Simulation summary

[scalar-relativistic Hartree-Fock] an isolated pair of neutral Mn and Rb atoms, lowest electronic state found, head-on collision, by centre-of-mass energy (remark: not checked against measurements): distance of closest approach (at 1 eV) = 2.942 Å, distance of closest approach (at 3 eV) = 2.361 Å, distance of closest approach (at 10 eV) = 1.797 Å, distance of closest approach (at 30 eV) = 1.394 Å, distance of closest approach (at 100 eV) = 1.058 Å, distance of closest approach (at 300 eV) = 0.811 Å
[scalar-relativistic CCSD(T)] isolated Ne⁰–Sb⁰ atom pair, lowest state identified, atoms colliding head-on, vs. initial relative kinetic energy (remark: not checked against measurements): distance of closest approach (at 1 eV) = 2.330 Å, distance of closest approach (at 3 eV) = 1.938 Å, distance of closest approach (at 10 eV) = 1.513 Å, distance of closest approach (at 30 eV) = 1.241 Å, distance of closest approach (at 100 eV) = 0.978 Å, distance of closest approach (at 300 eV) = 0.733 Å
[scalar-relativistic MP2] isolated Se⁰–Ta⁰ atom pair, lowest state identified, atoms colliding head-on, vs. initial relative kinetic energy (remark: not checked against measurements; lacks spin-orbit coupling, which matters here): distance of closest approach (at 1 eV) = 1.742 Å, distance of closest approach (at 3 eV) = 1.694 Å, distance of closest approach (at 10 eV) = 1.580 Å, distance of closest approach (at 30 eV) = 1.401 Å, distance of closest approach (at 100 eV) = 1.143 Å, distance of closest approach (at 300 eV) = 0.903 Å
[scalar-relativistic r²SCAN] an isolated pair of neutral C and Cl atoms, lowest electronic state found, head-on collision, by centre-of-mass energy (remark: not checked against measurements): distance of closest approach (at 1 eV) = 1.230 Å, distance of closest approach (at 3 eV) = 1.185 Å, distance of closest approach (at 10 eV) = 1.083 Å, distance of closest approach (at 30 eV) = 0.936 Å, distance of closest approach (at 100 eV) = 0.727 Å, distance of closest approach (at 300 eV) = 0.4946 Å
[scalar-relativistic CCSD(T)] isolated In⁰–Pt⁰ atom pair, lowest state identified, atoms colliding head-on, vs. initial relative kinetic energy (remark: not checked against measurements; lacks spin-orbit coupling, which matters here): distance of closest approach (at 1 eV) = 1.927 Å, distance of closest approach (at 3 eV) = 1.860 Å, distance of closest approach (at 10 eV) = 1.713 Å, distance of closest approach (at 30 eV) = 1.517 Å, distance of closest approach (at 100 eV) = 1.256 Å, distance of closest approach (at 300 eV) = 1.004 Å
[scalar-relativistic ωB97M-V] isolated V⁰–Sb⁰ atom pair, lowest state identified, atoms colliding head-on, vs. initial relative kinetic energy (remark: not checked against measurements): distance of closest approach (at 1 eV) = 1.972 Å, distance of closest approach (at 3 eV) = 1.866 Å, distance of closest approach (at 10 eV) = 1.660 Å, distance of closest approach (at 30 eV) = 1.414 Å, distance of closest approach (at 100 eV) = 1.126 Å, distance of closest approach (at 300 eV) = 0.855 Å
[scalar-relativistic PBE0] isolated Pd⁰–Lu⁰ atom pair, lowest state identified, atoms colliding head-on, vs. initial relative kinetic energy (remark: not checked against measurements): distance of closest approach (at 1000 eV) = 0.713 Å, distance of closest approach (at 3000 eV) = 0.527 Å
[scalar-relativistic MP2] isolated Li⁰–Na⁰ atom pair, lowest state identified, atoms colliding head-on, vs. initial relative kinetic energy (remark: not checked against measurements): distance of closest approach (at 1 eV) = 1.787 Å, distance of closest approach (at 3 eV) = 1.422 Å, distance of closest approach (at 10 eV) = 1.046 Å, distance of closest approach (at 30 eV) = 0.794 Å, distance of closest approach (at 100 eV) = 0.553 Å, distance of closest approach (at 300 eV) = 0.332 Å